First-principles data

When substitutional P on the Al site at the Σ5(310)[001] symmetric tilt grain boundary of CsCl-type NiAl (1.29 solute atoms per nm²) is calculated with RPBE (remark: not checked against measurements), the segregation energy from the same sort of site in bulk NiAl (negative if bound) (most stable site) is -0.77 eV.